Calculated properties

LaRu2Sb2 (P4/nmm) was studied in r2SCAN meta-GGA, where its colour CIELAB (L*) equals 75, its colour CIELAB (a*) equals 0.00, its colour CIELAB (b*) equals 10 and its colour CIELAB (C*) equals 10.

Ca<sub>2</sub>Pd<sub>4</sub>AuSn<sub>3</sub> (P-4m2, no. 115) was studied in r2SCAN meta-GGA, where its mean Bader basin volume (Ca) equals 14.7 Å³, its mean Bader basin volume (Pd) equals 22.9 Å³, its mean Bader basin volume (Au) equals 23.9 Å³ and its mean Bader basin volume (Sn) equals 23.4 Å³.

Within r2SCAN meta-GGA, YZr<sub>2</sub>Ga<sub>6</sub> (P6/mmm, no. 191) is found to have an electrons per atom (filled shells, Ga 4p) of 2.3 and a band centre from the Fermi level (filled shells, Ga 4p) of -3.42 eV.

Within r2SCAN meta-GGA, IrCuSn4 (I4/mcm) is found to have an interband ε2 (0.5 eV) of 35, an interband ε2 (0.75 eV) of 27, an interband ε2 (1 eV) of 42, an interband ε2 (1.25 eV) of 41, an interband ε2 (1.5 eV) of 35 and an interband ε2 (2 eV) of 32.

Within r2SCAN meta-GGA, Hf<sub>3</sub>N<sub>2</sub> (R3m, no. 160) is found to have a reflectance (450 nm) of 33 %, a reflectance (550 nm) of 47 %, a reflectance (633 nm) of 53 % and a reflectance (650 nm) of 52 %.

Ca<sub>2</sub>ScHfBi<sub>4</sub> (P2/m, no. 10) was studied in r2SCAN+rVV10, where its reflectance (450 nm) equals 32 %, its reflectance (550 nm) equals 35 %, its reflectance (633 nm) equals 42 % and its reflectance (650 nm) equals 44 %.

Sr<sub>3</sub>SnS<sub>4</sub> (Pmm2, no. 25) was studied in r2SCAN+rVV10 shifted to the HSE06 gap, where its refractive index at long wavelengths equals 2.60, its electronic permittivity equals 6.78, its refractive index at 589 nm equals 2.76, its birefringence at long wavelengths equals 0.305, its birefringence at 589 nm equals 0.338 and its onset of direct absorption at 1 per μm equals 1.15 eV.

Within r2SCAN meta-GGA, KPbInF<sub>6</sub> (Imma, no. 74) is found to have an electron density of states mass of 1.0 m_e, an effective density of conduction states at 300 K of 2.6e+19 per cm³, a distance to the next conduction band of 1.16 eV, a hole mass of 3.5 m_e, a hole density of states mass of 7.9 m_e and an effective density of valence states at 300 K of 5.6e+20 per cm³.

SmGa<sub>6</sub> (P4/nbm, no. 125) was studied in r2SCAN meta-GGA, where its interband ε2 (0.5 eV) equals 25, its interband ε2 (0.75 eV) equals 32, its interband ε2 (1 eV) equals 42, its interband ε2 (1.25 eV) equals 49, its interband ε2 (1.5 eV) equals 43 and its interband ε2 (2 eV) equals 35.

Within r2SCAN+rVV10, Rb<sub>3</sub>AlS<sub>3</sub> (C2/m, no. 12) is found to have an electron mass (along [101]) of 0.37 m_e and an electron mass (across that direction) of 0.38 m_e.

Within r2SCAN meta-GGA, ScAlB<sub>4</sub> (Cmmm, no. 65) is found to have an absorption of a small sphere in water (400 to 700 nm) of 16 μm²/μm³ and an absorption of a small sphere in water (700 to 1350 nm) of 5.7 μm²/μm³.

Rb4KCe3Se8 (R-3m) was studied in r2SCAN+rVV10, where its plasma frequency equals 0.08 eV, its rms Fermi velocity equals 0.07 ×10⁵ m/s, its resistivity times mean free path equals 669 ×10⁻¹⁶ Ω m², its lowest plasma frequency equals 0.01 eV, its highest plasma frequency equals 0.09 eV and its resistivity times mean free path along best axis equals 454 ×10⁻¹⁶ Ω m².

SrGa<sub>4</sub>Se<sub>7</sub> (Pmn2<sub>1</sub>, no. 31) was studied in HSE06 hybrid DFT, where its computed band gap equals 2.76 eV.

Rb2Zn5Sb4 (Cmcm) was studied in r2SCAN+rVV10, where its interband ε2 (3 eV) equals 21 and its interband ε2 (5 eV) equals 7.2.

Within r2SCAN meta-GGA, Sr<sub>12</sub>Ga<sub>6</sub>Al (Im-3, no. 204) is found to have a formation energy of -0.26 eV per atom.

Na<sub>3</sub>LiPa<sub>2</sub>Te<sub>6</sub> (C2/m, no. 12) was studied in r2SCAN+rVV10 shifted to the HSE06 gap, where its refractive index at 589 nm (perpendicular to the ab plane) equals 2.50, its refractive index at 589 nm (along b) equals 2.68 and its refractive index at 589 nm (along a) equals 2.69.